| compound | system | method | remark | log10(R_Mo(110)/R_SiO2) for uptake at 150 °C |
|---|---|---|---|---|
| bare Mo(110) as against amorphous SiO2 with 4.1 × 10¹⁴ OH/cm² | initial uptake of GaCl3 after the inhibitor aniline (100 Pa; a full layer wherever it stays), partial pressure of the precursor: 10 Pa | transition-state theory on r2SCAN+rVV10 (no better than guessing on published processes) | this method missed its lab check on sticking probabilities; first steps on ideal surfaces, not a film's selectivity; one patch of a glass that a learned potential made; the slab has a lower form; this approach missed its lab check on selectivity; uptake on Mo(110) is rough | 0.0 |